First-principles data

compound & space group & observed & method & result \\
\hline
ceria (CeO₂) & - & a = 5.411 Å (cerianite) & PBE+D3 & cell length a 5.433 Å \\
Heusler Ni₂MnSn & No. 225 & a = 6.046 Å (L2_1 Heusler austenite) & optB88-vdW & cell length a 6.047 Å \\
GdRu2 & P63/mmc & - & vdW-DF-cx & Gd spin moment 6.97 μ_B; Ru spin moment 0.13 μ_B \\
antifluorite K₂S & - & formation enthalpy -380.7 kJ/mol (298 K) & r²SCAN+D3 & formation energy -1.30 eV per atom \\